DFT results

We ran GGA-PBEsol on La3HfN2 (space group I4/mmm) and found that its E_f is -1.00 eV per atom.
When MgScPt4Si2 (space group Amm2, orthorhombic) is calculated with HSE06 hybrid DFT (remark: doubtful: it includes the strain energy of another functional's geometry), the E_f is -1.11 eV per atom.
When Sc4LiAg3 (space group P4/mmm, tetragonal) is calculated with LAK (remark: doubtful: it includes the strain energy of another functional's geometry), the E_f is -0.04 eV per atom.
When Zr6FeBi2 (space group P-62m, hexagonal) is calculated with r2SCAN-L, the E_f is -0.30 eV per atom.
When BaCuPb2 (space group Cmcm) is calculated with GGA-PBEsol, the E_f is -0.31 eV per atom.
When CrWN2 (space group Cm, monoclinic) is calculated with GGA-PBEsol, the E_f is -0.53 eV per atom.
When Au2HgGeS3Se (space group Cm) is calculated with r2SCAN meta-GGA, the E_f is -0.17 eV per atom.
We ran TM on Hf3AuCu2Zn3 (space group P-62m, hexagonal) and found that its E_f is -0.27 eV per atom.
We ran optPBE-vdW on AgSe2O5 (space group C2/c) and found that its E_f is -0.71 eV per atom.
When Zn3STe2 (space group I212121, orthorhombic) is calculated with r2SCAN meta-GGA, the E_f is -0.47 eV per atom.
We ran r2SCAN meta-GGA on SnPbGe2 (space group Pmc21) and found that its E_f is 0.15 eV per atom.
When SrMnGa (space group P4/nmm, tetragonal) is calculated with SevenNet-0 (machine-learned potential), the E_f is -0.11 eV per atom.
When L12 Fe3Ga is calculated with r2SCAN meta-GGA, the E_f is -0.14 eV per atom.
When Fe7Sn7F34 (space group C2/m, monoclinic) is calculated with r2SCAN+rVV10 (remark: not the ground state), the E_f is -2.51 eV per atom.
We ran r2SCAN meta-GGA on Ti2Nb3Ru5 (space group P4/mmm, tetragonal) and found that its E_f is -0.48 eV per atom.
We ran AM05 on ScGaInBN4 (space group Pm) (remark: doubtful: it includes the strain energy of another functional's geometry) and found that its E_f is -0.55 eV per atom.
When SnSi8C (space group R3m) is calculated with revTPSS (remark: doubtful: it includes the strain energy of another functional's geometry), the E_f is 0.28 eV per atom.
We ran r2SCAN+D4 on HgCd3SeTe3 (space group Cm, monoclinic) (remark: doubtful: it includes the strain energy of another functional's geometry) and found that its E_f is -0.47 eV per atom.
We ran MACE-MPA-0 (machine-learned potential) on MgPtAu6 (space group I4/mmm, tetragonal) and found that its E_f is -0.23 eV per atom.
We ran SevenNet-l3i5+D3(BJ) (machine-learned potential) on Ba2SiSSe3 (space group P21/m) and found that its E_f is -1.56 eV per atom.
When CrWPt6 (space group P-6m2, hexagonal) is calculated with HSE06 hybrid DFT, the E_f is -0.31 eV per atom.
We ran DFT-LDA on CaTiH5 (space group Imma, orthorhombic) (remark: doubtful: it includes the strain energy of another functional's geometry) and found that its E_f is -0.27 eV per atom.
When CdLi4As2 (space group R-3m, rhombohedral) is calculated with HSE06 hybrid DFT (remark: doubtful: it includes the strain energy of another functional's geometry), the E_f is -0.64 eV per atom.
When Ba2SnBi5 (space group I4mm) is calculated with PET-OMat-S (machine-learned potential), the E_f is -0.42 eV per atom.
We ran RPA@r2SCAN on LaPd (space group P63/mmc, hexagonal) and found that its E_f is -0.69 eV per atom. Experiment gives LaPd (Cmcm) a formation enthalpy of -150 kJ/mol (298 K, high temperature calorimetry).
When InAl5NSb5 (space group P3m1) is calculated with HSE06 hybrid DFT (remark: doubtful: it includes the strain energy of another functional's geometry), the E_f is -0.09 eV per atom.
When ZnS2C2Te6F6 (space group R-3, rhombohedral) is calculated with SevenNet-0 (machine-learned potential) (remark: doubtful: it includes the strain energy of another functional's geometry), the E_f is -0.71 eV per atom.
When K2PbHfSe4 (space group P2/m, monoclinic) is calculated with PET-OMat-S (machine-learned potential), the E_f is -1.14 eV per atom.
We ran PET-OMat-S (machine-learned potential) on Na2NiS2 (space group Ibam, orthorhombic) (remark: not the ground state) and found that its E_f is -0.74 eV per atom.
We ran r2SCAN meta-GGA on MgFeIrSn (space group F-43m) and found that its E_f is -0.05 eV per atom.
When MoPt2Cd (space group P4/mmm, tetragonal) is calculated with PET-OMat-S (machine-learned potential), the E_f is -0.33 eV per atom.
When NaAgIn2Se4 (space group Ama2, orthorhombic) is calculated with GGA-PBEsol, the E_f is -0.49 eV per atom.